non-crystalline TiAlOx (Ti:Al = 61:39) | r2SCAN+rVV10 (remark: a learned potential made the glass) | clamped-ion relative permittivity 4.63 | ε(0) 22.6
non-crystalline Ge–As–Se (16 at.% Ge, 17 at.% As and 67 at.% Se) | r2SCAN+rVV10 (remark: a learned potential made the glass) | clamped-ion relative permittivity 6.97 | ε(0) 9.92
non-crystalline zinc tungsten oxide (W/(Zn+W) = 0.2) | r2SCAN+rVV10 (remark: a learned potential made the glass) | clamped-ion relative permittivity 3.90 | ε(0) 15.8
amorphous Si62Mg17Y11B10 oxynitride with 20% N | r2SCAN+rVV10 (remark: a learned potential made the glass) | clamped-ion relative permittivity 2.83 | ε(0) 7.32
non-crystalline Si-Y-Al-O-N (cation ratio Si:Y:Al = 72:21:7, N/(N+O) = 0.72) | r2SCAN+rVV10 (remark: a learned potential made the glass) | clamped-ion relative permittivity 4.03 | ε(0) 11.5
non-crystalline TiNbOx (Ti:Nb = 57:43) | r2SCAN+rVV10 (remark: a learned potential made the glass) | clamped-ion relative permittivity 5.10 | ε(0) 26.5
amorphous Si70La25Zr5 oxide | r2SCAN+rVV10 (remark: a learned potential made the glass) | clamped-ion relative permittivity 2.81 | ε(0) 9.17
non-crystalline Al-B-Si-O-N (cation ratio Al:B:Si = 49:39:12, N/(N+O) = 0.35) | r2SCAN+rVV10 (remark: a learned potential made the glass) | clamped-ion relative permittivity 3.10 | ε(0) 7.56
non-crystalline Ge–As–Se (5 at.% Ge, 36 at.% As and 59 at.% Se) | r2SCAN+rVV10 (remark: a learned potential made the glass) | clamped-ion relative permittivity 7.72 | ε(0) 10.1
non-crystalline B-Al-Si-O-N (cation ratio B:Al:Si = 46:28:26, N/(N+O) = 0.5) | r2SCAN+rVV10 (remark: a learned potential made the glass) | clamped-ion relative permittivity 3.08 | ε(0) 6.61
non-crystalline Na₂O-SiO₂ (25 mol% Na₂O, balance SiO₂) | r2SCAN+rVV10 (remark: a learned potential made the glass) | clamped-ion relative permittivity 2.25 | ε(0) 5.84
non-crystalline LaNbOx (La:Nb = 58:42) | r2SCAN+rVV10 (remark: a learned potential made the glass) | clamped-ion relative permittivity 4.34 | ε(0) 25.1
non-crystalline aluminum boron oxide (Al₀.₅₁B₀.₄₉O₁.₅) | r2SCAN+rVV10 (remark: a learned potential made the glass) | clamped-ion relative permittivity 2.48 | ε(0) 6.09
non-crystalline AlHfYOx (Al:Hf:Y = 42:36:22) | r2SCAN+rVV10 (remark: a learned potential made the glass) | clamped-ion relative permittivity 3.66 | ε(0) 15.4
amorphous Ge2Sb2Se5 | r2SCAN+rVV10 (remark: a learned potential made the glass) | clamped-ion relative permittivity 10.3 | ε(0) 21.8
non-crystalline AlZrHfOx (Al:Zr:Hf = 56:39:5) | r2SCAN+rVV10 (remark: a learned potential made the glass) | clamped-ion relative permittivity 3.64 | ε(0) 13.9